Computed values

Q: What does r2SCAN+rVV10 give for a bilayer of GaSe-type GaInS2 (S-Ga-In-S from the bottom) on SnS2 sliding from AbC AbbA to AbC BccB stacking (sites lettered from the bottom, anions in capitals, strained to a common lattice) (remark: not checked against measurements)?
A: The lattice parameter is 3.682 angstrom, the in-plane biaxial strain of the SnS2 layer is 0.74 %, the biaxial strain of the GaSe-type GaInS2 (S-Ga-In-S from the bottom) layer is -0.74 %, the magnitude of the electrostatic potential step across a lone GaSe-type GaInS2 layer on this lattice is 0.437 V, the change in the electrostatic potential offset (upper vacuum plateau minus lower) is 8.7 mV and the out-of-plane 2D switchable polarisation (magnitude of ΔP_z/2) is 0.039 pC/m.

Task: estimate the r2SCAN+rVV10 result for a bilayer of SnSSe (Se-Sn-S from the bottom) on SnSSe (S-Sn-Se from the bottom) sliding from AbC AbC to AbC BcA stacking (sites lettered from the bottom, anions in capitals) (remark: not checked against measurements).
Answer: in-plane lattice constant held at the single-layer value 3.736 angstrom, absolute vacuum-level offset across a lone SnSSe layer on this lattice 0.301 V, interlayer binding energy, AbC AbC stacking 16.05 meV/Å^2, interlayer slip barrier from AbC AbC stacking 20.60 meV per unit cell, sliding barrier per unit area out of AbC AbC stacking 1.704 meV/Å^2 and interlayer sliding barrier out of the AbC BcA stacking 9.44 meV per unit cell

Task: estimate the GGA-PBEsol result for an α-In2Se3-type monolayer of GaInSe2Te (Se-Ga-Te-In-Se from the bottom) (relaxed from a polar start, fourfold metal below and sixfold above) (remark: not checked against measurements).
Answer: lattice parameter 3.988 angstrom

Q: What does DFT-LDA give for an α-In2Se3-type monolayer of Ga2SeTe2 (Te-Ga-Se-Ga-Te from the bottom) (relaxed from a polar start, fourfold metal below and sixfold above) (remark: not checked against measurements; another form is lower than the polar one)?
A: The lattice parameter is 3.976 angstrom, the distance between the top and bottom atomic planes is 6.48 angstrom, the z of the middle anion minus the mean metal z is 0.409 angstrom, the vertical electric polarisation P_2D (upwards taken as positive) is -8.13 pC/m and the electrostatic potential difference (top vacuum minus bottom vacuum) is -0.918 V.

Q: What does r2SCAN+rVV10 give for a single CuInP2S6-type layer of CuInP2Se6 (at -4% biaxial strain, relaxed from a polar start, dipole pointing down) (remark: not checked against measurements; it has no polar well)?
A: The lattice parameter is 6.159 angstrom, the distance between the top and bottom atomic planes is 3.49 angstrom, the electrostatic potential difference (top vacuum minus bottom vacuum) is -0.008 V and the mean in-plane 2D stress, tensile stress counted positive is -3.24 N/m.

Task: estimate the r2SCAN+rVV10 result for antiparallel bilayer GeI2 sliding from AbC AcB to AbC BaC stacking (sites lettered from the bottom, anions in capitals).
Answer: in-plane lattice constant held at the single-layer value 4.221 angstrom

Q: What does optB86b-vdW give for a HfSSe (Se-Hf-S from the bottom) on HfS2 bilayer sliding from AbC AbC to AbC BcA stacking (sites lettered from the bottom, anions in capitals, strained to a common lattice) (remark: not checked against measurements)?
A: The lattice parameter is 3.640 angstrom, the change in the electrostatic potential offset (upper vacuum plateau minus lower) is 32.0 mV and the out-of-plane 2D switchable polarisation (magnitude of ΔP_z/2) is 0.142 pC/m.

Q: What does rev-vdW-DF2 give for a 4-layer stack of MoSi2N4 in AbBcBbA CaAbAaC AbBcBbA BcCaCcB stacking (sites lettered from the bottom, anions in capitals) (remark: not checked against measurements)?
A: The in-plane lattice constant held at the single-layer value is 2.903 angstrom, the electrostatic potential offset between vacuum plateaus (top minus bottom) is 137.2 mV and the vertical electric polarisation P_2D (upwards taken as positive) is 1.215 pC/m.